Computed values

the reaction Ru(chd)(CO)3* → Ru(CO)3* + chd* on Ru(0001) precovered with 7.5 H per nm², 1.59 nm² cell, chd: 1,3-cyclohexadiene by rev-vdW-DF2 (remark: this method missed its lab check on clean surfaces' barriers; DFT didn't follow the whole path) -> activation barrier from the adsorbed reactant 1.71 eV, energy of the transition state relative to the gas-phase reactant -1.80 eV
reaction Mo(cyclo[CCHCHCHCH])(Cp)* → Mo(Cp)* + cyclo[CCHCHCHCH]* on Mo(321) by optB88-vdW//rev-vdW-DF2 (remark: the same calculation in rev-vdW-DF2 missed its lab check) -> activation barrier from the adsorbed reactant 0.34 eV